Simulation summary

* Ba2Ca2MnCoN4 (Cm): DFT-r2SCAN net magnetization 0.40 Bohr magnetons per atom
* EuPd₅ (Cmmm, no. 65): optPBE-vdW net magnetization 1.09 Bohr magnetons per atom
* HfTiCrIr (I4/mmm, no. 139): DFT (LDA) net magnetization 0.14 Bohr magnetons per atom
* D019 Fe3Ga (P63/mmc), (10-10) surface, 4.4 Å film: PBEsol+SOC net magnetization 1.69 Bohr magnetons per atom
* HfZrVSe6 (R3): rVV10 net magnetization 0.13 Bohr magnetons per atom
* Sr₃FeSn₂O₉ (P-3m1, no. 164): PBEsol+SOC net magnetization 0.26 Bohr magnetons per atom
* NaNiO2 (P21/c), (010) surface, 7.5 Å film: r²SCAN+rVV10 net magnetization 0.25 Bohr magnetons per atom
* LuSc₅IrO₁₂ (P1, no. 1): mBEEF net magnetization 0.16 Bohr magnetons per atom